r2SCAN on r2SCAN+rVV10 geometries run on α-cristobalite SiO2(101) with 4.9 single silanols per nm², N atom (in C4H12NO3Si; bonded to H, C and Si; accepting an H bond from O, donating an H bond to O) of the adsorbed product of the step O-SiH2(NHtBu)* + O3 → O-SiH(NHtBu)(OOOH)* (earlier: SiH2(NHtBu)2 binds at O-H and loses NHtBu as tBuNH2), coverage 0.61 per nm² (remark: the product may have lower forms) finished: N Bader charge (ground state) = -1.56 e, net Bader charge of the core-ionized nitrogen atom, core-hole charge included = -1.37 e, Bader electron gain ΔN of the adsorbate in response to core ionization (overestimates the transferred charge) = 0.16
LAK on r2SCAN geometries run on amorphous mixed oxide of indium, gallium and zinc in the atomic proportions 1:2:1, O atom (bonded to 3 Ga; 2.24 Å from the defect) at interstitial H (charge -1; as a hydroxyl; nearest metals Ga at 2.5 Å, In at 2.7 Å, In at 3.0 Å, Ga at 3.1 Å and Zn at 3.1 Å) (remark: such values missed their lab check; a learned potential made the glass; it may ionize in a larger cell; metals trap two of the electrons, and in HSE06 such forms are almost never as stable as charge +1) finished: ¹⁷O C_Q = 3.04 MHz